Computed values

crystal & space group & theory & remark & formation energy referenced to the Pmc21 phases of CaPdP and SrPdP [meV/atom] \\
\hline
ordered Sr$_{0.5}$Ca$_{0.5}$PdP & Pmm2, #25 & r2SCAN+SOC & doubtful: the cell and its end members may not have kept one structure & 13.45 \\